Calculated properties

Task: estimate the optPBE-vdW result for a (101) thin film of VCu2 (t_film ≈ 10 Å, surface ∥ parent {331}_cubic).
Answer: work function 4.66 eV